First-principles data

Crystal, Case, Theory, Transition-state Bader charge of the reacting Hf atom [e], Transition-state Bader charge of the reacting C atom [e]
bare Ru(0001), "reaction Hf(MeCp)2Me2 → Hf(MeCp)2Me* + Me* (Hf(MeCp)2Me2 = dimethylbis(methylcyclopentadienyl)hafnium), 1.57 nm² cell", r²SCAN+rVV10, 1.89, -0.36